Computed values

[scalar-relativistic Hartree-Fock] neutral Y atom interacting with a neutral Lu atom in vacuum, lowest electronic state found, relative to the separated-atom limit (remark: not checked against measurements): E_int at R = 2.4 Å = 1.040 eV, E_int at R = 2.6 Å = -0.031 eV
[scalar-relativistic r2SCAN] neutral He atom interacting with a neutral Br atom in vacuum, lowest electronic state found, relative to the separated-atom limit (remark: not checked against measurements): E_int at R = 1.3 Å = 5.940 eV, E_int at R = 1.4 Å = 4.217 eV, E_int at R = 1.5 Å = 2.992 eV, E_int at R = 1.6 Å = 2.119 eV, E_int at R = 1.8 Å = 1.056 eV, E_int at R = 2 Å = 0.518 eV
[scalar-relativistic LDA] neutral Ru atom interacting with a neutral Sn atom in vacuum, lowest electronic state found, relative to the separated-atom limit (remark: not checked against measurements): E_int at R = 0.35 Å = 8538.0 eV, E_int at R = 0.4 Å = 5862.8 eV, E_int at R = 0.45 Å = 4211.4 eV, E_int at R = 0.5 Å = 3126.1 eV, E_int at R = 0.6 Å = 1785.4 eV, E_int at R = 0.7 Å = 1019.5 eV
[scalar-relativistic ωB97M-V] neutral H atom interacting with a neutral I atom in vacuum, lowest electronic state found, relative to the separated-atom limit (remark: not checked against measurements): E_int at R = 0.05 Å = 9857.6 eV, E_int at R = 0.07 Å = 6150.1 eV, E_int at R = 0.1 Å = 3567.4 eV, E_int at R = 0.125 Å = 2468.5 eV, E_int at R = 0.15 Å = 1804.7 eV, E_int at R = 0.2 Å = 1079.5 eV
[scalar-relativistic PBE0] neutral Ar atom interacting with a neutral V atom in vacuum, lowest electronic state found, relative to the separated-atom limit (remark: not checked against measurements): E_int at R = 1.8 Å = 3.477 eV, E_int at R = 2 Å = 1.468 eV, E_int at R = 2.2 Å = 0.620 eV, E_int at R = 2.4 Å = 0.278 eV, E_int at R = 2.6 Å = 0.140 eV, E_int at R = 2.8 Å = 0.080 eV
[scalar-relativistic LDA] neutral Be atom interacting with a neutral Sb atom in vacuum, lowest electronic state found, relative to the separated-atom limit (remark: not checked against measurements): E_int at R = 1.5 Å = 4.970 eV, E_int at R = 1.6 Å = 2.480 eV, E_int at R = 1.8 Å = -0.364 eV, E_int at R = 2 Å = -1.466 eV, E_int at R = 2.2 Å = -1.668 eV
[scalar-relativistic LDA] neutral He atom interacting with a neutral Te atom in vacuum, lowest electronic state found, relative to the separated-atom limit (remark: not checked against measurements): E_int at R = 0.1 Å = 6962.3 eV, E_int at R = 0.125 Å = 4810.8 eV, E_int at R = 0.15 Å = 3512.9 eV, E_int at R = 0.2 Å = 2096.5 eV, E_int at R = 0.25 Å = 1352.0 eV, E_int at R = 0.3 Å = 903.4 eV
[scalar-relativistic LDA] neutral Sc atom interacting with a neutral Sn atom in vacuum, lowest electronic state found, relative to the separated-atom limit (remark: not checked against measurements): E_int at R = 2 Å = 0.147 eV, E_int at R = 2.2 Å = -1.546 eV, E_int at R = 2.4 Å = -2.454 eV
[scalar-relativistic r2SCAN] neutral F atom interacting with a neutral Sc atom in vacuum, lowest electronic state found, relative to the separated-atom limit (remark: not checked against measurements): E_int at R = 0.4 Å = 863.9 eV, E_int at R = 0.45 Å = 640.9 eV, E_int at R = 0.5 Å = 471.7 eV, E_int at R = 0.6 Å = 253.2 eV, E_int at R = 0.7 Å = 139.5 eV, E_int at R = 0.8 Å = 79.92 eV
[scalar-relativistic CCSD(T)] an isolated pair of neutral Ne and Cl atoms, lowest electronic state found, relative to the separate atoms (remark: not checked against measurements): E_int at R = 2.8 Å = 0.017 eV
[scalar-relativistic ωB97M-V] neutral Si atom interacting with a neutral Ge atom in vacuum, lowest electronic state found, relative to the separated-atom limit (remark: not checked against measurements): E_int at R = 0.2 Å = 8529.3 eV, E_int at R = 0.25 Å = 5340.0 eV, E_int at R = 0.3 Å = 3483.2 eV, E_int at R = 0.35 Å = 2347.9 eV, E_int at R = 0.4 Å = 1642.3 eV, E_int at R = 0.45 Å = 1190.3 eV
[scalar-relativistic LDA] neutral Si atom interacting with a neutral Ti atom in vacuum, lowest electronic state found, relative to the separated-atom limit (remark: not checked against measurements): E_int at R = 1.6 Å = 1.334 eV, E_int at R = 1.8 Å = -1.888 eV, E_int at R = 2 Å = -3.116 eV